DFT results

## CaAu2Si2 [I4/mmm, no. 139]
TM results
calculated band gap: 0.00 eV